Simulation summary

We ran r2SCAN on HSE06 geometries on Cr on Si's site in diamond cubic Si (Fd-3m) (charge 0, spin 1, about Td symmetry, nucleus: Si with 4 Si at 2.35 to 2.36 Å, 3.87 Å from the atom with the most spin, mean of 12 alike) (remark: may be spin-contaminated) and found that its integrated spin magnetization in the atom's Voronoi volume is -0.005 electrons. We ran DD-PBE0 on HSE06 geometries on a F–vacancy defect pair (F_C–V_C) in 4H-carborundum (4H polytype, charge +2, spin 1/2, on the quasi-cubic site of C and the quasi-cubic site of C, about C1 symmetry, nucleus: Si with 3 C at 1.86 to 1.91 Å and 1 Si at 2.60 Å, 3.2 Å from the atom with the most spin) and found that its integrated spin magnetization in the atom's Voronoi volume is 0.184 electrons. We ran PBEsol on HSE06 geometries on an interstitial C atom (C_i) in baddeleyite-type hafnium dioxide (charge -1, spin 1/2, about C1 symmetry, nucleus: Hf with 7 O at 2.04 to 2.28 Å and 1 C at 2.51 Å, 2.51 Å from the atom with the most spin) (remark: this charge is never the stable one) and found that its integrated spin magnetization in the atom's Voronoi volume is 0.080 electrons.